DFT results

formula & system & method & remark & d$_{min}$(Ru-N) across the interface [Å] & d$_{min}$(Ru-Ti) across the interface [Å] \\
\hline
coincidence interface of Ru(0001) with Ti-terminated TiN(111) & periodic interface cell with 16:13 surface cells, 13.9° between the lattices, TiN strain 0.3% × 0.3% & r2SCAN & an idealized interface & 3.45 & 2.41 \\